DFT results

Sr5CaAl2O8F2 in Fmm2, O monovacancy, Wyck. 8c, x/a = 0, y/b = 0.15, z/c = 0.48 by r2SCAN with HSE06 band edges (remark: further charges may be stable) -> zero phonon line (hole capture at charge +1) 3.32 eV, relaxation energy (hole capture at charge +1) 2.20 eV, mean phonon energy (hole capture at charge +1) 39 meV, lower bound on the Huang Rhys factor (hole capture at charge +1) 57.0, classical barrier to nonradiative capture (hole capture at charge +1) 0.14 eV, emission peak if radiative (hole capture at charge +1) 1.12 eV
CaB2C2 in I4/mcm, interstitial Ca by HSE06 hybrid DFT (remark: further charges may be stable) -> transition level above valence band (+2/+1) 0.90 eV, transition level below conduction band (+2/+1) 0.10 eV, transition level above valence band (+1/0) 0.97 eV, transition level below conduction band (+1/0) 0.03 eV
Cu2ZnSn0.25Ge0.75S4 in I-4, random mixed crystal by r2SCAN meta-GGA -> volume 18.9 Å³ per atom
Y2AgAu3Al4 in P-4m2, (001) surface, ending in Al over AgAu by r2SCAN meta-GGA -> work function 3.97 eV
4H-SiC, pair made of a vanadium-on-Si substitution and interstitial F by HSE06 hybrid DFT -> transition level above valence band (-1/-2) 2.36 eV, transition level below conduction band (-1/-2) 0.78 eV
MgZn3Ga2 intermetallic in Immm, (011) slab, Zn-terminated, with Mg beneath by r2SCAN meta-GGA -> surface energy 0.83 J/m²
B-Ta2O5, F-on-O substitution, 8f site, fractional coordinates 0.11, 0.45, 0.97 by DD-RSH-CAM (remark: further charges may be stable) -> emission width at 300 K (hole capture at charge 0) 0.67 eV
Nb3SBr7 in P3m1, Se-on-Br substitution, Wyckoff 3d, x = 0.83, y = 0.17, z = 0.73 by r2SCAN+rVV10 with HSE06 band edges -> emission width at 300 K (hole capture at charge -1) 0.26 eV